Calculated properties

CuNb₃O₈ (space group P2₁/c)
functional: r²SCAN
C11: 193 GPa
C12: 116 GPa
C13: 95.5 GPa
C22: 246 GPa
C23: 117 GPa
C33: 193 GPa